Formula, Symmetry, Case, Functional, Remark, Result
Cu6InGa, P-6m2, -, r²SCAN-L, -, electronic density of states near the Fermi level (within about 0.4 eV) 0.313 states/eV per atom
CaTl3, Pm-3m, "neutral Tl-on-Ca antisite defect, 32-atom cell, Ca-rich growth conditions", hybrid DFT (HSE06), doubtful: it includes the strain energy of another functional's geometry, E_form 1.69 eV